Task: estimate the r²SCAN result for rhombohedral GaAlB3N5 [R3m] (remark: without LO-TO splitting).
Answer: highest zone-center phonon frequency 1237 cm-1

Q: What does PBEsol give for hexagonal germanium carbide (GeC) [P-6m2]?
A: The density of states within about 0.2 eV of the Fermi level is 0.373 states/eV per atom, the mean Fermi velocity is 9.957 10⁵ m/s and the energy relative to the R3m structure is 1148 meV/atom.

Task: estimate the r²SCAN result for monoclinic KHClI [Pm].
Answer: volume 37.1 Å³/atom

Q: What does r²SCAN give for orthorhombic Au3Cu5 [Cmmm]?
A: The lattice constant a is 7.475 Å, the lattice constant b is 7.721 Å, the lattice constant c is 3.833 Å, the density is 13.64 g/cm³, the mean distance to the nearest neighbour is 2.638 Å and the shortest distance from Au to its first shell of neighbours is 2.609 Å.